Relaxed structures from a DFT study of Si on Al's site next to a vacancy of Al in AlN (P63mc)

They can include metastable forms, forms that only their symmetry keeps from distorting, and reference structures, such as a clean host or a free molecule. Many lattices were held, and may come from another functional. Learned potentials proposed many of the starting structures, and made any amorphous part.

A supercell with the defect (78 Al, 80 N and 1 Si atoms, charge +1, net moment 1 μB), relaxed in HSE06:
159
Lattice="-12.4285 0 0 6.2142 -5.3817 9.9579 -1.5536 13.4542 0" pbc="T T T"
Al -12.448 1.781 0.005
Al -9.364 1.783 0.027
Al -6.155 1.823 0.027
Al -3.1 1.808 0.001
Al -10.882 4.484 0.002
Al -7.775 4.476 0
Al -4.651 4.497 0
Al -1.551 4.481 0.001
Al -12.432 7.167 0.001
Al -6.216 7.162 0
Al -7.78 9.81 0.022
Al -4.662 9.865 0.001
Al -1.538 9.863 0.001
Al -6.157 12.594 0.024
Al -3.107 12.578 0.007
N -10.892 -0.894 1.791
N -4.651 -0.89 1.906
N -1.557 -0.89 1.899
N -9.33 1.789 1.903
N -6.203 1.802 1.909
N -3.108 1.795 1.9
N -0.001 1.788 1.896
N -10.876 4.481 1.899
N -7.77 4.478 1.9
N -4.658 4.486 1.898
N -1.553 4.48 1.901
N -9.323 7.175 1.899
N -6.215 7.169 1.899
N -3.104 7.177 1.898
N -0.002 7.167 1.902
N -10.88 9.856 1.898
N -7.77 9.858 1.905
N -4.663 9.868 1.902
N -1.555 9.87 1.897
N -7.759 -0.891 2.143
Al -10.884 0.903 2.487
Al -4.654 0.903 2.51
Al -1.559 0.902 2.498
Al -7.762 0.956 2.51
Al -9.325 3.596 2.496
Al -6.208 3.604 2.5
Al -3.109 3.59 2.493
Al -0.001 3.588 2.49
Al -10.875 6.276 2.488
Al -7.771 6.276 2.488
Al -4.657 6.279 2.487
Al -1.556 6.275 2.491
Al -9.328 8.964 2.495
Al -6.21 8.958 2.49
Al -3.109 8.966 2.489
Al -0.003 8.958 2.482
Al -10.909 11.631 2.457
Al -7.716 11.63 2.507
Al -4.654 11.657 2.497
Al -1.574 11.656 2.477
N -9.336 -1.788 4.364
N -6.207 -1.799 4.401
N -3.106 -1.792 4.391
N 0.007 -1.784 4.368
N -7.766 0.908 4.4
N -4.66 0.898 4.4
N -1.556 0.898 4.393
N 1.553 0.887 4.375
N -9.321 3.586 4.394
N -6.212 3.593 4.398
N -3.112 3.587 4.391
N 0.003 3.582 4.386
N -7.769 6.276 4.388
N -4.658 6.279 4.384
N -1.555 6.277 4.394
N 1.558 6.276 4.388
N -9.322 8.97 4.395
N -6.217 8.968 4.385
N -3.108 8.97 4.393
N 0.001 8.97 4.378
Al -7.771 -0.897 4.969
Al -4.655 -0.893 4.99
Al -1.552 -0.895 4.979
Al 1.551 -0.896 4.988
Al -9.327 1.796 4.985
Al -6.208 1.803 4.993
Al -3.107 1.798 4.988
Al -0.002 1.792 4.979
Al -7.767 4.487 4.988
Al -4.658 4.493 4.993
Al -1.553 4.477 4.969
Al 1.552 4.484 4.98
Al -9.319 7.172 4.98
Al -6.211 7.17 4.968
Al -3.112 7.171 4.978
Al 0.005 7.177 4.964
Al -7.767 9.857 4.986
Al -4.667 9.866 4.971
Al -1.547 9.87 4.96
Al 1.551 9.867 4.969
N -6.209 -3.594 6.891
N -3.12 -3.594 6.874
N 0.008 -3.582 6.856
N 3.109 -3.583 6.87
N -7.767 -0.899 6.871
N -4.66 -0.898 6.885
N -1.554 -0.904 6.88
N 1.555 -0.896 6.879
N -6.213 1.797 6.886
N -3.107 1.794 6.886
N 0.001 1.789 6.877
N 3.106 1.796 6.881
N -7.765 4.494 6.895
N -4.657 4.498 6.894
N -1.553 4.475 6.864
N 1.552 4.484 6.881
N -9.313 7.173 6.887
N -6.211 7.177 6.859
N -3.112 7.171 6.894
N 0.009 7.183 6.862
Al -1.551 6.277 7.406
Al -6.215 8.948 7.447
Al -3.102 8.966 7.408
Al -6.214 -1.795 7.465
Al -3.11 -1.8 7.465
Al 0.002 -1.795 7.466
Al 3.109 -1.791 7.467
Al -7.767 0.897 7.467
Al -4.661 0.898 7.472
Al -1.555 0.895 7.469
Al 1.554 0.899 7.471
Al -6.208 3.592 7.48
Al -3.11 3.593 7.467
Al -0.002 3.584 7.464
Al 3.107 3.591 7.47
Al -7.75 6.289 7.457
Al -4.67 6.293 7.524
Al 1.555 6.279 7.46
Al 0.002 8.973 7.453
Al 3.103 8.97 7.461
N -1.543 -4.247 9.287
N -1.33 6.158 9.287
N -4.675 -4.6 9.4
N 1.565 -4.477 9.363
N 4.655 -4.481 9.364
N -6.208 -1.815 9.369
N -3.124 -1.817 9.369
N 0.007 -1.783 9.367
N 3.109 -1.79 9.366
N -4.664 0.889 9.371
N -1.562 0.892 9.37
N 1.558 0.903 9.368
N 4.66 0.888 9.367
N -6.222 3.57 9.377
N -3.126 3.601 9.37
N 0.002 3.577 9.368
N 3.115 3.605 9.371
N -7.713 6.341 9.405
N -4.874 6.27 9.384
N 1.578 6.281 9.367
Al -3.119 1.795 9.956
Al 3.114 1.799 9.956
Al -4.682 4.512 9.956
Si -6.21 7.149 9.954
